{"compound": "amorphous SiO2 with 4.1 OH per nm²", "system": "diethyl disulfide adsorbed, 1.45 nm² cell", "method": "optB88-vdW//r2SCAN+rVV10", "remark": "not checked against measurements; one patch of a glass that a learned potential made; the slab has a lower form", "adsorption energy of the intact molecule, negative when bound [eV]": -1.28}